NiP2O6 (C2/m) was studied in HSE06, where its V/N equals 12.9 A^3/atom.
NbPd (#51) (on the lattice of VPd) was studied in HSE06 (remark: without LO-TO splitting), where its highest phonon wavenumber at q = 0 (without LO–TO splitting) equals 315 cm-1.
Within PBEsol, Zn4Se3Te (P3m1) is found to have a ΔHf of -0.58 eV atom⁻¹.
YAu2In2 (I4/mmm) was studied in PET-OMat-S (machine-learned potential) (remark: without LO-TO splitting), where its highest phonon wavenumber at q = 0 (without LO–TO splitting) equals 167 cm-1.